Computed values

crystal & space group & case & method & result \\
\hline
rhombohedral Sc4PdNi2Cu & R-3m, no. 166 & (10-10) plane strained biaxially by +1% & r2SCAN & lattice constant c 22.46 Å; density 5.812 g/cm³; mean distance to the nearest neighbour 2.753 Å; shortest distance from Cu to its first shell of neighbours 2.753 Å; longest distance from Cu to its first shell of neighbours 2.783 Å; strain normal to the (10-10) plane -0.901 % \\
rhombohedral Ba2AuSi & R3m, no. 160 & - & HSE06 & density of states within about 0.2 eV of the Fermi level 0.531 states/eV per atom; mean Fermi velocity 3.910 10⁵ m/s \\